Simulation summary

ordered Ge1.5Si1.5N4 (Pm), O_N (site 6 of 8), 1 in every 16 substituted
functional: PBE
substitution energy: -0.2 eV